First-principles data

When a neutral Cu interstitial in Ge3Sb2SeTe5 [#8] (vs. pure elements, 33 atoms/cell) is calculated with DFT-r2SCAN (remark: doubtful: it includes the strain energy of another functional's geometry), the formation enthalpy is 1.22 eV. When the (111) ZrCd3 surface [#221] (d_slab = 7.5 Å) is calculated with DFT-r2SCAN, the density of electronic states g(E) within roughly 0.2 eV on either side of the Fermi level is 0.943 states/eV per atom. When the (100) InGaSb2 surface [#31] (d_slab = 11.1 Å) is calculated with DFT-HSE06, the CBM depth below vacuum is 3.78 eV. We ran r2SCAN+D3(BJ)-ATM on antifluorite Li2O and found that its enthalpy of formation is -2.04 eV/atom. Experiment gives Li2O (Fm-3m) a formation enthalpy of -142.4 kcal/mol, or -2.058 eV/atom (fluorite type, 298 K). When O at the S position (3-fold site) in Ir3S8 [#148] (on 1 of 24 sublattice sites) is calculated with r2SCAN+SOC, the density of electronic states g(E) within roughly 0.4 eV on either side of the Fermi level is 0.214 states/eV per atom. We ran r2SCAN+rVV10 on Fe at the Ge position in GeS2 [#122] (on 1 of 16 sublattice sites) and found that its total spin magnetic moment of the cell is 4 Bohr magnetons and its largest on-site spin moment is 3.136 Bohr magnetons. We ran DFT-r2SCAN on P at the O position (site 2 of 3) in LaBiAl2O6 [#44] (4.17% P-doped) and found that its total spin magnetic moment of the cell is 1 Bohr magnetons and its largest on-site spin moment is 0.261 Bohr magnetons. We ran DFT-r2SCAN on a neutral vacant Ag site in Sc4Ag2ZnAl [#166] (vs. pure elements, 32 atoms/cell) and found that its formation enthalpy is 1.43 eV.